Relaxed structures from a DFT study of the C11b WSi2(110) / 7 atomic planes of N-terminated rock-salt TaN(111) / C11b WSi2(110) junction

They can include metastable forms and reference structures, such as a clean host or a free molecule. Learned potentials proposed many of the starting structures, and made any amorphous part.

The stack (28 N, 58 Si, 21 Ta and 29 W atoms), relaxed in r2SCAN under constraints:
136
Lattice="7.9443 0 0 -3.9721 6.9163 0 0 0 43" pbc="T T F"
Si 1.307 0 5.572
W 3.972 0 5.572
Si 6.637 0 5.572
W 0 2.305 5.572
Si 2.665 2.305 5.572
Si 5.279 2.305 5.572
Si -1.307 4.611 5.572
Si 1.307 4.611 5.572
W 3.972 4.611 5.572
W 0 0 7.831
Si 2.665 0 7.831
Si 5.279 0 7.831
Si -1.307 2.305 7.831
Si 1.307 2.305 7.831
W 3.972 2.305 7.831
W 0 4.611 7.831
Si 2.665 4.611 7.831
Si 5.279 4.611 7.831
W 3.967 0.005 10.083
W 0.003 2.309 10.062
Si 2.647 2.305 10.083
Si 5.288 2.303 10.07
Si -1.314 4.621 10.105
Si 1.316 4.619 10.076
W 3.964 4.604 10.07
Si -2.67 6.912 10.104
Si 2.664 6.909 10.116
Si -1.264 2.286 12.308
W 3.977 2.323 12.29
W -0.012 4.605 12.294
W 3.956 6.916 12.308
Si 2.633 0.003 12.383
Si 1.261 2.293 12.369
Si 2.621 4.633 12.384
Si 5.261 4.636 12.353
Si 1.333 6.899 12.392
Si 2.593 2.298 14.392
Si 5.397 2.316 14.358
Si -1.236 4.527 14.479
W 3.946 0.158 14.551
W 3.843 4.497 14.565
W 0.095 2.294 14.743
Si 2.738 6.885 15.027
Si 1.163 4.756 15.087
Si -2.509 6.495 15.132
N 3.824 0.58 16.624
Ta 4.365 2.508 16.621
N 1.052 2.073 16.744
N 3.334 4.197 16.736
N 0.636 4.903 16.83
N 6.752 0.075 16.853
N 6.229 2.963 16.937
N -2.366 6.01 16.852
Ta 2.252 0.691 18.02
Ta 1.739 3.659 18.043
Ta -1.146 4.615 18.021
Ta 1.093 6.572 18.044
Ta -0.55 1.714 18.054
Ta 3.922 5.674 18.08
N 4.037 1.128 19.168
N 1.151 2.091 19.427
N 0.513 4.976 19.385
N -2.252 5.968 19.407
N 6.881 0.108 19.484
N 3.358 4.095 19.51
N -1.52 3.046 19.572
Ta 5.557 1.404 20.619
Ta 5.096 4.254 20.593
Ta 0.776 0.441 20.745
Ta 3.023 2.284 20.658
Ta 2.165 5.408 20.746
Ta -0.553 6.442 20.691
Ta 0.164 3.443 20.858
N 4.039 5.706 21.906
N -0.515 1.726 22.009
N -1.11 4.757 22.001
N 4.622 2.752 22.077
N 1.897 3.68 22.086
N 1.198 6.767 22.092
N 2.347 0.787 22.157
Ta -1.618 3.103 23.394
Ta 3.509 4.11 23.431
Ta 0.673 5.028 23.364
Ta 6.919 0.106 23.459
Ta 4.055 1.105 23.459
Ta 1.176 2.092 23.47
Ta -2.226 6.034 23.482
N 4.036 5.719 24.549
N 4.613 2.827 24.627
N 1.229 6.675 24.599
N 2.303 0.786 24.705
N -0.531 1.822 24.721
N 1.832 3.741 24.667
N -1.024 4.688 24.665
Si 4.553 2.494 26.327
Si -0.552 4.766 26.348
Si 6.875 1.781 26.399
Si 1.721 3.986 26.396
W 2.904 0.651 26.518
W 1.238 6.662 26.569
W 3.126 3.106 28.443
Si 0.425 3.094 28.506
Si 5.772 3.19 28.485
Si 1.705 0.776 28.624
Si 1.851 5.396 28.616
Si 4.41 5.43 28.573
W 7.083 0.837 28.679
Si 4.44 0.871 28.71
W -0.888 5.401 28.675
Si 1.788 3.104 30.809
Si 4.421 3.127 30.812
Si -2.198 5.416 30.841
Si 0.449 5.407 30.84
Si 0.444 0.804 30.861
W 3.102 0.83 30.854
Si 5.764 0.819 30.87
W -0.866 3.111 30.855
W 3.096 5.397 30.852
Si 1.791 0.809 33.1
Si 4.406 0.809 33.1
W 7.07 0.809 33.1
Si 0.433 3.115 33.1
W 3.098 3.115 33.1
Si 5.763 3.115 33.1
W -0.874 5.42 33.1
Si 1.791 5.42 33.1
Si 4.406 5.42 33.1
Si 0.434 0.809 35.359
W 3.098 0.809 35.359
Si 5.763 0.809 35.359
W -0.874 3.115 35.359
Si 1.791 3.115 35.359
Si 4.406 3.115 35.359
Si -2.181 5.42 35.359
Si 0.433 5.42 35.359
W 3.098 5.42 35.359

The stack (28 N, 58 Si, 21 Ta and 29 W atoms), relaxed in r2SCAN under constraints:
136
Lattice="7.9443 0 0 -3.9721 6.9163 0 0 0 43" pbc="T T F"
Si 1.307 0 6.5
W 3.972 0 6.5
Si 6.637 0 6.5
W 0 2.305 6.5
Si 2.665 2.305 6.5
Si 5.279 2.305 6.5
Si -1.307 4.611 6.5
Si 1.307 4.611 6.5
W 3.972 4.611 6.5
W 0 0 8.759
Si 2.665 0 8.759
Si 5.279 0 8.759
Si -1.307 2.305 8.759
Si 1.307 2.305 8.759
W 3.972 2.305 8.759
W 0 4.611 8.759
Si 2.665 4.611 8.759
Si 5.279 4.611 8.759
W 3.973 0.014 11.017
W -0.001 2.307 11.006
Si 2.672 2.308 11.008
Si 5.271 2.302 11.009
Si -1.306 4.613 11.019
Si 1.314 4.615 11.016
W 3.971 4.593 11.019
Si -2.669 6.913 11.015
Si 2.66 6.913 11.014
Si 1.33 2.303 13.21
Si 6.613 2.311 13.211
W 3.977 6.887 13.241
W 3.968 2.301 13.324
W -0.002 4.647 13.254
Si 2.675 4.617 13.326
Si 5.277 4.615 13.284
Si -1.31 6.911 13.266
Si 1.305 6.915 13.316
W -0.001 2.303 15.304
Si 2.535 2.159 15.531
Si 5.377 2.403 15.528
Si -1.229 4.611 15.517
Si -2.753 6.911 15.521
Si 6.541 0.107 15.577
Si 1.419 4.527 15.564
W 3.951 4.676 15.629
W 0.039 6.877 15.631
N 5.012 3.192 17.137
N 5.698 0.275 17.245
N 2.882 1.36 17.173
N 2.271 4.385 17.213
N -0.607 5.261 17.152
N -3.323 6.252 17.171
N -0.006 2.272 17.406
Ta -2.279 4.932 18.445
Ta 1.154 0.998 18.542
Ta 3.404 2.955 18.503
Ta 0.569 3.947 18.524
Ta 2.847 5.918 18.533
Ta 0.004 6.91 18.531
Ta 6.246 1.934 18.552
N 5.097 3.291 19.789
N 2.315 4.312 19.848
N -0.646 5.268 19.778
N -3.371 6.245 19.838
N 5.676 0.267 19.985
N 2.858 1.28 19.953
N -0.025 2.239 20.007
Ta 4.616 1.732 21.194
Ta 1.732 2.72 21.204
Ta 0.964 5.361 21.177
Ta -1.177 3.638 21.283
Ta 4.109 4.601 21.266
Ta -1.788 6.344 21.31
Ta 7.472 0.45 21.392
N 2.692 5.768 22.399
N 1.219 1.003 22.457
N 0.032 6.864 22.461
N 6.289 1.842 22.553
N 3.411 2.888 22.551
N 0.545 3.784 22.647
N -2.378 4.961 22.868
Ta 5.726 0.147 23.927
Ta 2.903 1.185 23.875
Ta 5.152 3.093 23.941
Ta 2.286 4.143 23.919
Ta 0.024 2.138 23.973
Ta -0.507 5.075 23.957
Ta -3.278 6.041 24.697
N 3.421 2.873 25.13
N 2.822 5.741 25.092
N 0.025 6.776 25.082
N 1.2 0.999 25.205
N 6.272 1.8 25.24
N 0.651 3.774 25.216
N -2.102 4.477 25.328
Si 3.396 2.504 26.834
Si 5.709 1.723 26.906
Si -1.806 4.996 26.923
Si 0.588 4.019 26.962
W 1.787 0.606 27.066
W 0.129 6.65 27.082
Si -0.631 3.09 28.968
W 2.069 3.131 29.023
Si 4.7 3.19 28.994
Si 3.346 5.434 29.126
Si 0.648 0.79 29.2
W 6.012 0.825 29.199
Si 3.352 0.865 29.234
Si 0.785 5.401 29.157
W -1.944 5.394 29.268
Si 0.724 3.106 31.341
Si 3.361 3.125 31.348
W 2.041 0.832 31.401
Si 4.703 0.822 31.399
Si 7.32 0.806 31.403
W 6.016 3.104 31.391
Si -0.6 5.401 31.395
W 2.036 5.403 31.402
Si 4.678 5.417 31.399
Si 0.732 0.81 33.643
Si 3.347 0.81 33.643
W 6.011 0.81 33.643
Si -0.626 3.116 33.643
W 2.039 3.116 33.643
Si 4.704 3.116 33.643
W -1.933 5.421 33.643
Si 0.732 5.421 33.643
Si 3.347 5.421 33.643
W 2.039 0.81 35.902
Si 4.704 0.81 35.902
Si 7.319 0.81 35.902
Si 0.732 3.116 35.902
Si 3.347 3.116 35.902
W 6.011 3.116 35.902
Si -0.626 5.421 35.902
W 2.039 5.421 35.902
Si 4.704 5.421 35.902

The stack (28 N, 60 Si, 21 Ta and 30 W atoms), relaxed in r2SCAN under constraints:
139
Lattice="7.9443 0 0 -3.9721 6.9163 0 0 0 43" pbc="T T F"
Si 1.307 0 6.5
W 3.972 0 6.5
Si 6.637 0 6.5
W 0 2.305 6.5
Si 2.665 2.305 6.5
Si 5.279 2.305 6.5
Si -1.307 4.611 6.5
Si 1.307 4.611 6.5
W 3.972 4.611 6.5
W 0 0 8.759
Si 2.665 0 8.759
Si 5.279 0 8.759
Si -1.307 2.305 8.759
Si 1.307 2.305 8.759
W 3.972 2.305 8.759
W 0 4.611 8.759
Si 2.665 4.611 8.759
Si 5.279 4.611 8.759
W 3.973 0.013 11.016
W -0.001 2.307 11.008
Si 2.672 2.308 11.008
Si 5.271 2.302 11.009
Si -1.306 4.612 11.019
Si 1.313 4.614 11.016
W 3.971 4.594 11.019
Si -2.669 6.913 11.015
Si 2.66 6.914 11.014
Si 1.331 2.302 13.211
Si 6.612 2.31 13.213
W 3.977 6.886 13.243
Si 5.277 0 13.316
W 3.969 2.301 13.323
W -0.003 4.647 13.257
Si 2.675 4.616 13.325
Si 5.276 4.615 13.284
Si -1.309 6.911 13.265
W -0.001 2.304 15.304
Si 2.539 2.164 15.536
Si 5.376 2.408 15.543
Si -1.233 4.61 15.514
Si -2.75 6.912 15.517
Si 6.539 0.113 15.576
Si 1.421 4.525 15.562
W 3.951 4.671 15.633
W 0.038 6.88 15.63
N -0.611 5.258 17.147
N 5.698 0.278 17.245
N 2.88 1.363 17.178
N 5.008 3.192 17.163
N 2.275 4.38 17.215
N -3.321 6.242 17.161
N -0.017 2.267 17.405
Ta 1.15 0.994 18.533
Ta 3.406 2.95 18.528
Ta 0.565 3.949 18.506
Ta -2.277 4.926 18.455
Ta 2.846 5.916 18.53
Ta -0.003 6.915 18.525
Ta 6.242 1.935 18.567
N 2.27 4.26 19.843
N -0.597 5.266 19.771
N -3.372 6.239 19.793
N 5.082 3.242 19.898
N 5.618 0.251 19.975
N 2.807 1.261 19.963
N -0.04 2.199 20.004
Ta 4.511 1.65 21.235
Ta 3.967 4.663 21.248
Ta 0.996 5.3 21.241
Ta -1.785 6.308 21.242
Ta 7.348 0.398 21.279
Ta 1.644 2.704 21.272
Ta -1.133 3.689 21.267
N 1.083 0.899 22.483
N 6.205 1.867 22.507
N -0.046 6.83 22.454
N 3.322 2.875 22.585
N 2.697 5.725 22.627
N -2.356 4.751 22.688
N 0.479 3.785 22.759
Ta 5.581 0.166 23.915
Ta 2.751 1.12 23.892
Ta -3.5 6.106 23.931
Ta -0.1 2.122 23.995
Ta 4.991 3.11 23.973
Ta -0.708 5.069 24.026
Ta 2.169 4.099 24.101
N 6.11 1.793 25.135
N 1.077 0.841 25.161
N 3.344 2.664 25.22
N -2.435 4.76 25.224
N 2.779 5.873 25.187
N -0.068 6.759 25.154
N 0.354 3.735 25.362
Si 6.113 1.795 26.918
Si 3.374 1.995 26.919
Si 3.292 6.325 26.873
Si -0.452 4.086 26.996
W 0.781 1.683 27.146
W 0.62 6.509 27.106
W 4.865 4.227 27.168
Si 2.166 4.156 27.303
Si -1.886 6.459 27.375
Si -0.55 1.789 29.318
Si 2.084 6.453 29.342
Si 2.076 1.83 29.354
W 4.743 1.83 29.377
Si -1.872 4.103 29.365
W 0.765 4.128 29.38
Si 3.456 4.149 29.418
Si -0.518 6.456 29.413
W -3.222 6.423 29.454
W 0.765 1.836 31.64
Si 3.435 1.826 31.623
Si 6.047 1.827 31.607
Si -0.545 4.128 31.644
Si 2.075 4.128 31.632
Si -1.903 6.437 31.633
W 0.77 6.431 31.646
W 4.744 4.127 31.655
Si 3.418 6.442 31.655
Si -0.542 1.826 33.893
Si 2.072 1.826 33.893
W 4.737 1.826 33.893
Si -1.9 4.13 33.893
W 0.765 4.13 33.893
Si 3.43 4.13 33.893
W -3.207 6.436 33.893
Si -0.542 6.436 33.893
Si 2.072 6.436 33.893
W 0.765 1.826 36.151
Si 3.43 1.826 36.151
Si 6.044 1.826 36.151
Si -0.542 4.13 36.151
Si 2.072 4.13 36.151
W 4.737 4.13 36.151
Si -1.9 6.436 36.151
W 0.765 6.436 36.151
Si 3.43 6.436 36.151

The stack (28 N, 58 Si, 21 Ta and 29 W atoms), relaxed in r2SCAN under constraints:
136
Lattice="7.9443 0 0 -3.9721 6.9163 0 0 0 43" pbc="T T F"
Si 1.307 0 6.5
W 3.972 0 6.5
Si 6.637 0 6.5
W 0 2.305 6.5
Si 2.665 2.305 6.5
Si 5.279 2.305 6.5
Si -1.307 4.611 6.5
Si 1.307 4.611 6.5
W 3.972 4.611 6.5
W 0 0 8.759
Si 2.665 0 8.759
Si 5.279 0 8.759
Si -1.307 2.305 8.759
Si 1.307 2.305 8.759
W 3.972 2.305 8.759
W 0 4.611 8.759
Si 2.665 4.611 8.759
Si 5.279 4.611 8.759
Si 1.312 0.002 11.022
Si 6.64 0.002 11.004
W 0.004 2.294 10.989
Si 2.67 2.305 11.039
Si -1.336 4.606 11.015
Si 1.326 4.599 11.019
W 3.98 4.623 11.02
W 0 6.909 10.978
Si 5.284 2.314 11.061
Si 5.306 0.009 13.177
W 0.019 4.596 13.165
W 7.916 0.046 13.278
Si -1.281 2.341 13.284
Si 1.287 2.302 13.278
W 4.005 2.277 13.269
Si 2.673 4.52 13.312
Si -1.357 6.908 13.257
Si -2.579 4.614 13.451
W 0.019 6.822 15.32
Si 1.164 4.543 15.384
Si 2.482 6.665 15.407
W 3.958 4.646 15.538
Si -2.628 6.914 15.46
Si 4.856 2.258 15.75
N 1.179 0.98 16.934
N 6.158 2.133 16.984
N 3.557 3.052 17.043
N 0.708 4.045 17.018
N -2.316 4.954 17.095
N 2.937 6.027 17.083
N 4.065 0.113 17.244
Ta 7.451 0.803 18.225
Ta 1.781 2.689 18.207
Ta -1.049 3.722 18.202
Ta -1.656 6.612 18.278
Ta 4.606 1.732 18.417
Ta 4.028 4.675 18.405
Ta 1.212 5.646 18.373
N 1.196 1.083 19.525
N 6.371 2.105 19.558
N 4.051 0.024 19.738
N 0.622 3.971 19.74
N 3.398 2.977 19.78
N -2.222 4.936 19.781
N 2.868 5.94 19.771
Ta 5.784 0.523 21.03
Ta 2.753 1.146 21.045
Ta -0.014 2.144 20.994
Ta 5.189 3.145 21.037
Ta -3.323 6.439 21.02
Ta 2.319 4.283 21.061
Ta -0.574 5.408 21.068
N 1.706 2.647 22.289
N -1.121 3.605 22.321
N 4.013 4.567 22.347
N 1.158 5.595 22.292
N 4.485 1.606 22.383
N 7.368 0.551 22.457
N -1.77 6.45 22.494
Ta 6.211 1.86 23.742
Ta 0.535 3.875 23.716
Ta -0.008 6.842 23.723
Ta 1.099 0.88 23.771
Ta 3.377 2.901 23.754
Ta 2.781 5.824 23.765
Ta -2.292 4.837 23.852
N 1.646 2.565 24.904
N 7.378 0.544 25.006
N 4.512 1.603 24.981
N -1.103 3.441 25.007
N 1.059 5.513 24.968
N -1.654 6.588 24.99
N 3.838 4.511 25.09
Si 2.775 0.121 26.675
Si 1.64 2.53 26.689
Si -1.091 2.746 26.719
Si 3.037 4.84 26.744
W 4.258 2.412 26.939
W 0.124 0.331 26.954
W 0.389 4.956 26.951
Si -2.346 4.895 27.12
Si 5.559 0.259 27.185
Si 2.919 2.531 29.119
Si 1.581 0.275 29.163
Si 6.918 0.272 29.233
W 0.267 2.569 29.19
Si 5.546 2.566 29.163
Si 1.599 4.835 29.157
Si -1.013 4.884 29.213
W 4.23 4.864 29.207
W 4.217 0.243 29.259
Si 5.538 0.256 31.441
Si -1.04 2.562 31.43
Si 1.573 2.563 31.413
Si -2.398 4.862 31.437
W 0.268 0.251 31.458
Si 2.916 0.261 31.462
W 4.235 2.568 31.451
W 0.269 4.865 31.463
Si 2.922 4.862 31.452
Si 1.571 0.255 33.701
W 4.235 0.255 33.701
Si 6.9 0.255 33.701
W 0.263 2.561 33.701
Si 2.928 2.561 33.701
Si 5.543 2.561 33.701
Si -1.044 4.866 33.701
Si 1.571 4.866 33.701
W 4.235 4.866 33.701
W 0.263 0.255 35.96
Si 2.928 0.255 35.96
Si 5.543 0.255 35.96
Si -1.044 2.561 35.96
Si 1.571 2.561 35.96
W 4.235 2.561 35.96
Si -2.402 4.866 35.96
W 0.263 4.866 35.96
Si 2.928 4.866 35.96

One of the parted halves (28 N, 28 Si, 21 Ta and 14 W atoms), relaxed in r2SCAN with the first 18 atoms held:
91
Lattice="7.9443 0 0 -3.9721 6.9163 0 0 0 43" pbc="T T F"
Si 0.833 1.016 33.636
Si 3.448 1.016 33.636
W 6.112 1.016 33.636
Si -0.525 3.322 33.636
W 2.14 3.322 33.636
Si 4.805 3.322 33.636
W -1.832 5.627 33.636
Si 0.833 5.627 33.636
Si 3.448 5.627 33.636
Si -0.524 1.016 35.895
W 2.14 1.016 35.895
Si 4.805 1.016 35.895
W -1.832 3.322 35.895
Si 0.833 3.322 35.895
Si 3.448 3.322 35.895
Si -3.139 5.627 35.895
Si -0.525 5.627 35.895
W 2.14 5.627 35.895
N 4.925 3.025 16.951
N 5.634 0.04 17.28
N -3.441 6.275 17.419
N -0.526 5.076 17.489
N 2.847 1.104 17.557
N -0.031 2.224 17.598
N 2.281 4.178 17.561
Ta -2.389 4.689 17.667
Ta 6.078 1.793 17.946
Ta 3.385 2.845 18.516
Ta 2.892 5.835 18.532
Ta 0.05 6.728 18.47
Ta 1.177 0.95 18.611
Ta 0.639 3.837 18.645
N 5.415 3.363 19.503
N 5.801 0.395 19.745
N -3.316 6.316 20.047
N 2.95 1.348 20.145
N 2.439 4.213 20.12
N -0.287 5.285 20.123
N 0.325 2.33 20.209
Ta 4.855 1.699 21.149
Ta 4.344 4.515 21.118
Ta 7.391 0.722 21.237
Ta -1.108 3.619 21.173
Ta -1.58 6.511 21.187
Ta 1.441 5.774 21.253
Ta 1.909 2.681 21.557
N 4.158 0.078 22.523
N 3.139 5.94 22.549
N 1.307 0.949 22.582
N 3.7 3.026 22.598
N 0.728 4.04 22.562
N -2.051 4.982 22.633
N 6.473 2.035 22.68
Ta 3.068 1.355 23.931
Ta -0.318 5.296 23.931
Ta 5.935 0.343 24.043
Ta 0.213 2.337 24.016
Ta 5.344 3.347 23.977
Ta 2.515 4.362 23.966
Ta -3.211 6.277 24.042
N 4.181 0.028 25.115
N 3.061 5.956 25.133
N 1.339 1.051 25.221
N 3.608 3.046 25.156
N 0.835 3.989 25.198
N -2.004 4.935 25.242
N 6.445 2.069 25.293
Si 5.888 1.98 26.948
Si 3.564 2.717 26.858
Si 0.753 4.224 26.932
Si -1.518 5.017 26.9
W 1.935 0.871 27.04
W 0.272 6.884 27.098
Si -0.532 3.31 29.045
W 2.161 3.319 28.982
Si 4.809 3.403 29.007
Si 0.742 0.983 29.149
Si 3.451 5.644 29.111
Si 3.478 1.082 29.238
W 6.121 1.052 29.22
W -1.85 5.615 29.223
Si 0.893 5.617 29.151
Si 0.828 3.313 31.344
Si 3.461 3.337 31.344
Si -0.512 1.014 31.397
W 2.143 1.041 31.39
Si 4.804 1.03 31.403
W -1.824 3.32 31.393
Si -3.16 5.624 31.379
Si -0.508 5.615 31.377
W 2.137 5.607 31.391

One of the parted halves (28 N, 28 Si, 21 Ta and 14 W atoms), relaxed in r2SCAN with the first 18 atoms held:
91
Lattice="7.9443 0 0 -3.9721 6.9163 0 0 0 43" pbc="T T F"
Si 0.833 1.016 33.636
Si 3.448 1.016 33.636
W 6.112 1.016 33.636
Si -0.525 3.322 33.636
W 2.14 3.322 33.636
Si 4.805 3.322 33.636
W -1.832 5.627 33.636
Si 0.833 5.627 33.636
Si 3.448 5.627 33.636
Si -0.524 1.016 35.895
W 2.14 1.016 35.895
Si 4.805 1.016 35.895
W -1.832 3.322 35.895
Si 0.833 3.322 35.895
Si 3.448 3.322 35.895
Si -3.139 5.627 35.895
Si -0.525 5.627 35.895
W 2.14 5.627 35.895
N -0.352 0.707 17.499
N 4.672 1.628 17.573
N 1.872 2.673 17.609
N -0.943 3.646 17.601
N 4.175 4.606 17.59
N 1.334 5.61 17.61
N -1.478 6.612 17.649
Ta 6.365 1.996 18.36
Ta 3.066 5.961 18.39
Ta 1.364 0.958 18.471
Ta 3.603 2.989 18.485
Ta 0.715 4.003 18.506
Ta -2.075 4.981 18.815
Ta 0.169 6.883 18.785
N 5.971 0.374 19.769
N 5.286 3.166 19.867
N -3.31 6.427 19.886
N 2.949 1.451 19.998
N 2.48 4.277 20.005
N -0.251 5.153 20.029
N 0.252 2.358 20.052
Ta 7.43 0.649 21.231
Ta 4.817 1.559 21.213
Ta -1.073 3.64 21.249
Ta 4.328 4.697 21.162
Ta 1.401 5.771 21.214
Ta -1.514 6.536 21.158
Ta 1.905 2.665 21.46
N 3.674 2.994 22.535
N 4.154 0.01 22.61
N 1.333 0.952 22.557
N 0.754 4.004 22.554
N 3.1 5.937 22.575
N 6.461 1.99 22.66
N -2.044 5.007 22.661
Ta 3.066 1.338 23.939
Ta -0.318 5.259 23.942
Ta 5.928 0.322 24.048
Ta 0.214 2.318 24.001
Ta 5.346 3.329 23.962
Ta 2.516 4.328 23.96
Ta -3.22 6.254 24.068
N 4.168 0.001 25.133
N 3.616 3.028 25.141
N 3.053 5.926 25.141
N 1.337 1.03 25.216
N 0.842 3.96 25.2
N 6.436 2.045 25.282
N -2.005 4.907 25.25
Si 3.568 2.706 26.849
Si 5.889 1.975 26.944
Si 0.762 4.205 26.932
Si -1.513 4.987 26.911
W 1.932 0.869 27.038
W 0.266 6.871 27.106
Si -0.533 3.305 29.039
W 2.165 3.317 28.981
Si 4.809 3.4 29.012
Si 0.741 0.979 29.147
Si 3.451 5.641 29.109
W 6.121 1.047 29.22
Si 3.475 1.077 29.239
W -1.849 5.612 29.225
Si 0.891 5.609 29.154
Si 0.829 3.31 31.343
Si 3.461 3.334 31.345
Si -0.512 1.012 31.396
W 2.143 1.038 31.391
Si 4.803 1.028 31.403
W -1.825 3.317 31.392
Si -3.161 5.623 31.38
Si -0.508 5.612 31.378
W 2.137 5.604 31.391

One of the parted halves (30 Si and 15 W atoms), relaxed in r2SCAN with the first 18 atoms held:
45
Lattice="7.9443 0 0 -3.9721 6.9163 0 0 0 43" pbc="T T F"
Si 1.307 0 6.5
W 3.972 0 6.5
Si 6.637 0 6.5
W 0 2.305 6.5
Si 2.665 2.305 6.5
Si 5.279 2.305 6.5
Si -1.307 4.611 6.5
Si 1.307 4.611 6.5
W 3.972 4.611 6.5
W 0 0 8.759
Si 2.665 0 8.759
Si 5.279 0 8.759
Si -1.307 2.305 8.759
Si 1.307 2.305 8.759
W 3.972 2.305 8.759
W 0 4.611 8.759
Si 2.665 4.611 8.759
Si 5.279 4.611 8.759
Si 1.316 0 11.018
Si 6.627 -0.001 11.018
W -0.001 2.305 11.003
Si 2.655 2.305 11.018
Si 5.289 2.305 11.019
Si -1.318 4.61 11.018
Si 1.317 4.61 11.018
W 3.971 4.61 11.003
W -0.001 6.916 11.003
W 7.943 -0.001 13.24
W 3.971 2.305 13.24
W -0.002 4.61 13.24
Si -1.313 2.305 13.296
Si 1.309 2.305 13.295
Si 2.659 4.61 13.296
Si 5.281 4.61 13.296
Si -1.313 6.915 13.295
Si 1.309 6.915 13.295
W -0.002 2.304 15.407
W 3.969 4.609 15.407
W -0.003 6.915 15.407
Si 2.702 2.303 15.562
Si 5.237 2.304 15.564
Si -1.269 4.609 15.562
Si 1.266 4.61 15.563
Si -2.707 6.914 15.562
Si 2.703 6.915 15.562

One of the parted halves (28 N, 30 Si, 21 Ta and 15 W atoms), relaxed in r2SCAN with the first 18 atoms held:
94
Lattice="7.9443 0 0 -3.9721 6.9163 0 0 0 43" pbc="T T F"
Si 1.307 0 6.5
W 3.972 0 6.5
Si 6.637 0 6.5
W 0 2.305 6.5
Si 2.665 2.305 6.5
Si 5.279 2.305 6.5
Si -1.307 4.611 6.5
Si 1.307 4.611 6.5
W 3.972 4.611 6.5
W 0 0 8.759
Si 2.665 0 8.759
Si 5.279 0 8.759
Si -1.307 2.305 8.759
Si 1.307 2.305 8.759
W 3.972 2.305 8.759
W 0 4.611 8.759
Si 2.665 4.611 8.759
Si 5.279 4.611 8.759
W 3.973 0.015 11.015
W 0 2.306 11.005
Si 2.673 2.308 11.008
Si 5.271 2.302 11.008
Si -1.306 4.612 11.02
Si 1.314 4.614 11.018
W 3.971 4.593 11.02
Si -2.668 6.912 11.016
Si 2.66 6.912 11.015
Si 1.333 2.304 13.206
Si 6.611 2.309 13.205
W 3.977 6.885 13.242
W 3.969 2.299 13.326
W -0.003 4.646 13.251
Si 2.676 4.616 13.331
Si 5.279 4.615 13.288
Si -1.309 6.91 13.267
Si 1.303 6.912 13.319
W 0 2.303 15.291
Si 2.535 2.166 15.533
Si 5.385 2.419 15.525
Si -1.213 4.616 15.532
Si -2.751 6.908 15.524
Si 6.54 0.106 15.574
Si 1.419 4.523 15.577
W 3.946 4.668 15.64
W 0.033 6.875 15.637
N 5.005 3.22 17.136
N 5.687 0.283 17.227
N 2.879 1.376 17.173
N 2.257 4.385 17.239
N -0.6 5.265 17.19
N -3.32 6.243 17.178
N 0.002 2.323 17.385
Ta 1.141 0.998 18.52
Ta 6.238 1.967 18.509
Ta 3.401 2.98 18.503
Ta -2.272 4.951 18.496
Ta 2.845 5.936 18.541
Ta -0.001 6.908 18.536
Ta 0.554 3.961 18.552
N 5.094 3.261 19.813
N 5.671 0.336 19.887
N 2.906 1.268 19.907
N -0.064 2.284 19.907
N 2.305 4.367 19.933
N -0.539 5.258 19.931
N -3.42 6.29 19.879
Ta 1.726 2.638 20.981
Ta 4.203 4.613 21.25
Ta -1.777 6.445 21.24
Ta 4.731 1.709 21.343
Ta 7.207 0.827 21.395
Ta -1.227 3.634 21.358
Ta 1.188 5.728 21.37
N 3.302 3.011 22.297
N 0.686 3.938 22.341
N 3.883 0.069 22.409
N 1.176 1.105 22.362
N 2.99 5.924 22.413
N -2.16 4.926 22.78
N 6.157 1.963 23.009
Ta 2.96 1.52 23.862
Ta 2.422 4.411 23.87
Ta -3.261 6.424 23.936
Ta 0.214 2.513 24.003
Ta -0.421 5.578 24.11
Ta 5.46 3.572 24.543
Ta 5.98 0.673 24.878
N 1.3 1.164 24.931
N 3.629 3.134 24.902
N 0.754 4.245 24.942
N 4.113 0.304 25.071
N 3.063 6.003 25.053
N -2.044 5.312 25.245
N -1.313 2.349 25.547
